{"compound": "wurtzite-type GaN with scandium substituted on 58.3% of the cation sites", "system": "stress-free, one Sc₂₈Ga₂₀N₄₈ SQS, homogeneous ferroelectric reversal along the path through the layered-hexagonal nonpolar reference", "method": "LDA", "remark": "not checked against measurements", "polarisation switching barrier [meV per formula unit]": 17.2, "energy offset of the reversed-polarization state from the starting state, without dopant migration [meV per formula unit]": 2.1}
{"compound": "polar Pca2₁ phase of HfO₂ with 6.25 cat.% In and compensating vacancies on 1.56% of O sites", "system": "zero stress, one Hf₃₀In₂O₆₃ SQS supercell, coherent switching path through the t-phase", "method": "r2SCAN+rVV10", "remark": "this method missed its lab check; real films switch at far lower fields", "ideal coercive field from the steepest point of the switching energy profile, forward [MV/cm]": 16.3, "intrinsic switching field from the maximum slope of the energy path, backward [MV/cm]": 16.6}
{"compound": "4H-SiC", "space_group": "P63mc", "system": "O on C's site next to O on C's site, 4H polytype, charge 0, on the C site with 4 Si at 1.88 to 1.90 Å, atom: O with 3 Si at 1.78 to 1.88 Å, part of the defect", "method": "r2SCAN", "ground-state partial charge on oxygen from Bader analysis [e]": -1.67}
{"compound": "amorphous oxide of In and Ga in the atomic ratio 1:2", "system": "In atom (with a share of the trapped electrons; neighbours O at 2.32, 2.33, 2.38, 2.43 and 2.61 Å; nearest metal In at 3.11 Å; 3.54 Å from the defect) at interstitial H (charge -1; as a hydroxyl; nearest metals Ga at 2.5 Å, In at 2.6 Å, Ga at 2.7 Å, In at 2.7 Å and In at 3.5 Å)", "method": "LAK on r2SCAN geometries", "remark": "such values missed their lab check, which had only other elements; a learned potential made the glass; metals trap two of the electrons, and in HSE06 such forms are almost never as stable as charge +1; includes a lasting rearrangement of the glass; the sign means little, as η is near 1", "nuclear quadrupole interaction constant C_Q(¹¹⁵In) [MHz]": -229, "quadrupole asymmetry parameter η": 0.84}
{"compound": "bixbyite In2O3", "space_group": "Ia-3", "system": "Se on O's site, in the growth that favours it most, with chemical potentials relative to the elements of 0 eV for Se and -1.94 eV for O", "method": "r2SCAN with HSE06 band edges", "remark": "not checked against measurements", "formation energy in the +2 charge state with the Fermi level at the valence band maximum [eV]": -0.85, "formation energy in the +1 charge state with the Fermi level at the valence band maximum [eV]": 0.96, "formation energy in the 0 charge state with the Fermi level at the valence band maximum [eV]": 2.46, "defect formation enthalpy with the Fermi energy at midgap [eV]": 1.76}
{"compound": "dipolar dissociation (DD) channel e⁻ + GaClBr → Br⁻ + [GaCl]⁺ + e⁻ (gas phase)", "method": "B2GP-PLYP-D3(BJ)//ωB97X-D3(BJ)", "remark": "not checked against measurements", "thermodynamic threshold (T = 0 K) [eV]": 8.12}
{"compound": "H at an interstitial site in a-InGaZnO₄", "system": "N = 168 atoms, sample 4", "method": "r2SCAN + transition-state theory", "remark": "a learned potential made the glass; not checked against measurements", "proton/deuteron diffusivity ratio (100 °C)": 2.0, "proton/deuteron diffusivity ratio (200 °C)": 1.8, "proton/deuteron diffusivity ratio (300 °C)": 1.6, "proton/deuteron diffusivity ratio (400 °C)": 1.6}
{"compound": "defect complex of an oxygen vacancy and an added sulfur atom near the a-SiO₂/a-InGaZnO₄ heterointerface (model 2)", "system": "z = 2.3 Å into amorphous InGaZnO₄, with z = 0 at interface 1", "method": "HSE06", "remark": "one site in one model", "total spin magnetisation in charge state +2 [μB]": 0.00, "shortest bond length of the S atom, to O, charge state +2 [Å]": 1.612, "intrinsic atomic orbital (IAO) partial charge of S in charge state +2 [e]": 0.19}
{"compound": "Cl* + NH₃* → HCl* + NH₂* on Si-terminated NbSi₂(10-12)", "method": "harmonic transition-state theory on rev-vdW-DF2", "remark": "this method missed its lab check on barriers", "log10 of the forward rate constant in s⁻¹ at 200 °C, per site at unit coverages": 0.1, "log10 of the forward rate constant in s⁻¹ at 300 °C, per site at unit coverages": 2.4, "log10 of the forward rate constant in s⁻¹ at 400 °C, per site at unit coverages": 4.0, "base-10 logarithm of the per-site reverse rate constant in s⁻¹ at 300 °C and unit coverages": 7.6}
{"compound": "SiF₃-H + CH3CO3H reaction (Si–H oxidation, aqueous)", "system": "3 additional explicit water molecules, 1 M etchant, stepwise oxidation", "method": "PBE0-D3(BJ)/SMD//B3LYP-D4", "remark": "this method missed its lab check; the change with temperature is unreliable; B3LYP-D4 and ωB97M-V disagree, so the saddle may be misplaced", "log10 of the Eyring rate constant per bond (s⁻¹) at 80 °C and 1 M etchant": 3.8}
{"compound": "amorphous oxide of Ga and Zn in the atomic ratio 2:1", "system": "O atom (bonded to 2 Ga and 1 Zn; 3.41 Å from the defect) at an O vacancy (charge +2; the missing O was bonded to 3 Ga; nearest metals Ga at 2.2 Å, Ga at 2.2 Å, Ga at 2.8 Å, Ga at 3.3 Å and Zn at 3.4 Å)", "method": "LAK on r2SCAN geometries", "remark": "such values missed their lab check; a learned potential made the glass; includes a lasting rearrangement of the glass", "NQCC C_Q for ¹⁷O [MHz]": 5.38}
{"compound": "gaseous C2F5Br", "system": "name: bromopentafluoroethane", "method": "ωB97X-D3(BJ)", "net charge on each F atom from Hirshfeld population analysis [e]": -0.07, "lowest net atomic charge on C from Hirshfeld population analysis [e]": 0.11, "most positive Hirshfeld charge on a single C atom [e]": 0.19, "Br Hirshfeld charge [e]": 0.02}
{"compound": "gas-phase reaction BCl2(OMe) → BCl2 + OMe", "method": "a collision-limit estimate on ωB97M-V//PBE0-D3(BJ)", "remark": "not checked against measurements", "upper bound on log10(k∞/s⁻¹) at 200 °C": -43.9, "upper bound on log10(k∞/s⁻¹) at 300 °C": -33.0, "upper bound on log10(k∞/s⁻¹) at 400 °C": -25.3}
{"compound": "single Ta atom on free-standing 1H-MoS₂ monolayer with a double O_S substitution at one S column", "system": "most stable binding configuration", "method": "r2SCAN+rVV10", "remark": "a lower state that displaces an atom of the sheet isn't counted", "N↑ − N↓ [μB]": 1}
{"compound": "the reaction cyclo[CH2CH2CH2CH2CH2]* → cyclo[CH2CH2CH2CH2CH]* + H* on Ni(111)", "method": "harmonic transition-state theory on rev-vdW-DF2", "remark": "this method missed its lab check on barriers", "log10(k_f/s⁻¹) at 200 °C": 5.8, "log10(k_f/s⁻¹) at 300 °C": 6.9, "log10(k_f/s⁻¹) at 400 °C": 7.7, "base-10 logarithm of the per-site reverse rate constant in s⁻¹ at 300 °C and unit coverages": 8.3, "log₁₀ of the surface reaction probability per collision from the gas phase at 300 °C": -4.4}
{"compound": "adsorbate-free Mo (110) facet", "system": "C atom (in C2H5Zn; bonded to 3 H and C) of the adsorbed product of the step ZnEt2 → ZnEt* + Et*, adsorbate coverage of 0.89 per nm²", "method": "r2SCAN ΔSCF on r2SCAN+rVV10 geometries", "remark": "not checked against measurements; the product may have lower forms", "initial-state part of the C 1s shift (relative to C bonded to 3 H and C in gaseous ZnEt2, after adding the adsorbate-free surface's work function) [eV]": 0.51}
{"compound": "zinc-blende BP", "space_group": "F-43m", "system": "H on P's site, neutral, H relaxed off the site, 1e20 defects/cm³", "method": "r2SCAN + T-matrix and Boltzmann transport", "remark": "this method missed its lab check", "lattice thermal conductivity κ_L at 300 K in the mass-only approximation for defect scattering [W/(m·K)]": 328, "lattice thermal conductivity at 300 K with defect scattering from force-constant changes only [W/(m·K)]": 134}
{"compound": "HCHO(ads) on Al₃Sc(111) with Al/Sc termination", "method": "detailed balance with unit sticking on RPBE//rev-vdW-DF2", "remark": "the same calculation in rev-vdW-DF2 missed its lab check on binding energies", "log10(k_des/s⁻¹) at 200 °C": 2.8, "log10(k_des/s⁻¹) at 300 °C": 5.3, "log10(k_des/s⁻¹) at 400 °C": 7.0}
{"compound": "wurtzite GaN", "space_group": "P63mc", "system": "Cu on Ga's site, net spin 2 μB at charge 0 and 1 μB at charge -1", "method": "HISS", "remark": "such values missed their lab check", "vertical luminescence energy for conduction-band electron capture, initial defect charge 0 [eV]": 2.20, "E_abs for electron photoemission to the conduction band from q = -1 (vertical) [eV]": 3.46, "vertical PL energy, valence band hole captured by the defect at q = -1 [eV]": 0.60, "vertical photoionization energy for hole emission from charge state 0 [eV]": 1.86}
{"compound": "adsorbate-free Ru (0001) facet", "system": "surface Ru atom (bonded to 9 Ru, and to N of the adsorbate; 0.1 Å above the adsorbate-free surface's top heavy atom) beside reacted N2O (split into N2 (on Ru) and O (on Ru)), adsorbate coverage of 0.99 per nm²", "method": "RPBE ΔSCF on r2SCAN+rVV10 geometries", "remark": "other products may be lower", "binding energy E_b of the ruthenium 3d5/2 level with respect to the Fermi energy after calibration to one experimental line [eV]": 279.94, "ΔBE(Ru 3d5/2) vs. the substrate peak [eV]": -0.05}
{"compound": "amorphous Si₃N₄ with surface densities of 4.3 NH₂ and 4.3 NH per nm²", "system": "reaction Mo(PhEt)2 → Mo(PhEt)* + PhEt (Mo(PhEt)2 = bis(ethylbenzene)molybdenum) at a full inhibitor layer of acetylacetone (enol) (bound by Hacac + NH2* → C5H7O2* + NH3; 3.4 per nm²), 1.16 nm² supercell, gas pressure 10 Pa", "method": "transition-state theory on optB88-vdW//r2SCAN+rVV10", "remark": "not checked against measurements; from a constrained structure, not a true saddle; its edge-sharing tetrahedra may be unusually reactive; one patch of a glass that a learned potential made; the final products' energy is unknown; the slab has a lower form; with estimated vibrations", "log10 of net reaction events per site per second at 150 °C, disregarding competing reactions": -86.7, "log10 of net reaction events per site per second at 250 °C, disregarding competing reactions": -70.8, "log10 of net reaction events per site per second at 350 °C, disregarding competing reactions": -60.0}
{"compound": "Ge(110) surface with all other surface sites capped by H", "system": "reaction Si4H10(g) → Si2H5* + Si2H5* (dissociative adsorption) at two bonded surface atoms (bare Ge and bare Ge), 1.36 nm² supercell", "method": "r2SCAN+rVV10", "remark": "not checked against measurements", "E_ads before reaction (negative = bound) [eV]": -0.62, "reaction energy ΔE, separated reactants → product [eV]": -2.06}
{"compound": "quartz (SiO₂)", "space_group": "P3₂21, trigonal", "system": "P_Si-V_O pair, net magnetization 0 μB (q = +3), 1 μB (q = +2), metastable geometry for q = +3", "method": "r2SCAN", "remark": "the pair isn't bound at some charges; an unsure charge correction; the carrier changes its orbital on the way; one charge would lose its carrier to a band; such barriers missed their lab check, and real ones can be far lower", "classical hole-capture energy barrier from the crossing of the configuration-coordinate curves, initial charge +2 [eV]": 1.08}
{"compound": "amorphous HfO2 with 6.7 OH per nm²", "system": "Hf atom (bonded to 4 Br, and to 2 O of the surface) of intact adsorbed HfBr4, coverage 0.84 per nm²", "method": "HSE06 ΔSCF on r2SCAN+rVV10 geometries", "remark": "its lab check passed, but had no case like this; one small patch, and a learned potential made the glass; less sure for a transition metal in a compound", "ΔBE(Hf 4f7/2) vs. the substrate peak [eV]": 1.16}
{"compound": "polar orthorhombic (Pca21) ZrO2 with Mo on 12.5% of the cation sites and compensating vacancies on 6.25% of the cation sites", "system": "stress-free, one quasi-random Zr26Mo4O64 cell, single domain, axis 1 the long one and 3 along the polarization as counted from fluorite", "method": "PBEsol", "remark": "not checked against measurements; uncertain, as one strain is very soft", "piezoelectric charge coefficient (d31) [pm/V]": -9.8, "piezoelectric charge coefficient (d32) [pm/V]": -4.4, "piezoelectric charge coefficient (d15) [pm/V]": -10.0, "piezoelectric charge coefficient (d24) [pm/V]": 14.9}
{"compound": "wurtzite Al₀.₆₇Sc₀.₃₃N(0001) film sandwiched between Hf-terminated HfN(111) electrodes under short-circuit conditions", "system": "single-domain film of 8 cation layers, zigzag-chain ordering of the minority cation, abrupt interfaces, rocksalt HfN coherently strained to the film", "method": "r2SCAN+rVV10", "remark": "not checked against measurements", "strain normal to the interface at the film's mid-thickness, taking bulk with the same in-plane lattice as zero [%]": -0.2, "bulk ⟨Δz⟩ (mean out-of-plane polar cation–anion offset) [Å]": 0.50}
{"compound": "gas-phase reaction GaH2(NEt2) → GaH3 + EtN=CHMe", "method": "r2SCAN-D4//PBE0-D3(BJ)", "remark": "not checked against measurements; the saddle lies below the separated products", "single-step enthalpy barrier at 298 K [kJ mol⁻¹]": 122.2}
{"compound": "reaction H₂O₂ + [B(OH)₄]⁻ = H₂O + [B(OH)₃(OOH)]⁻ (aqueous, as written)", "system": "1 M undissociated species in pure water, implicit solvent only", "method": "DLPNO-CCSD(T)/CBS//B3LYP-D4 plus ωB97M-V/SMD solvation", "remark": "checked against only a few measurements", "reaction free energy at 25 °C [kJ mol⁻¹]": -14.7}
{"compound": "reaction N2* → 2 N* on Al-terminated θ-CuAl2(001)", "method": "harmonic transition-state theory on RPBE//rev-vdW-DF2", "remark": "the surface itself rearranges; the reactant is unbound in this method, so this means little", "log10(k_f/s⁻¹) at 200 °C": 5.0, "log10(k_f/s⁻¹) at 300 °C": 6.4, "log10(k_f/s⁻¹) at 400 °C": 7.4}
{"compound": "a-In–Ga–Zn–O with cation ratio In:Ga:Zn = 2:2:1", "system": "O atom (bonded to 1 In, 1 Ga and 2 Zn; 3.67 Å from the defect) at interstitial H (charge -1; as H on metal; nearest metals Zn at 1.9 Å, In at 1.9 Å, In at 2.1 Å, In at 3.2 Å and In at 3.3 Å)", "method": "r2SCAN", "remark": "such values missed their lab check; a learned potential made the glass; usually not the lowest form at this charge", "NQCC C_Q for ¹⁷O [MHz]": -3.57, "quadrupole asymmetry parameter η": 0.67}
{"compound": "gas-phase reaction Ti(NMe2)3(OH) → Ti(NMe2)3 + OH", "method": "r2SCAN-D4//PBE0-D3(BJ)", "remark": "not checked against measurements", "bond dissociation enthalpy (BDE) at 298 K [kJ mol⁻¹]": 489.7}
{"compound": "a-Al₂O₃ with an OH site density of 7.2 sites/nm²", "system": "Mo(CO)6 adsorbed on a full inhibitor layer of isopropanol (bound by iPrOH + OH* → C3H7O* + H2O; 3.6 per nm²), surface cell area 1.11 nm²", "method": "transition-state theory on optB88-vdW//r2SCAN+rVV10", "remark": "not checked against measurements; one patch of a glass that a learned potential made; the slab has a lower form; with estimated vibrations", "Arrhenius E_a for molecular desorption at 250 °C [eV]": 0.50, "common logarithm of k_des in s⁻¹ for the molecularly adsorbed species leaving intact at 150 °C": 10.5, "common logarithm of k_des in s⁻¹ for the molecularly adsorbed species leaving intact at 250 °C": 11.6, "common logarithm of k_des in s⁻¹ for the molecularly adsorbed species leaving intact at 350 °C": 12.4}